Simulation summary

Q: What does r2SCAN give for the substitutional In-Pd pair (both on Cu sites) in cubic Cu (Fm-3m) (108-site cell, d$_{pair}$ = 4.41 Å, site-to-site distance 4.37 Å, 2 host neighbors in common)?
A: The change in total relaxation volume on association of the two defects is 0.1 Å3, the largest displacement among the host lattice atoms is 0.09 Å, the In Bader charge is 0.43 e, the d$_{min}$(In-Cu) is 2.60 Å, the displacement of In from the ideal lattice site is 0.01 Å and the Pd Bader charge is -0.41 e.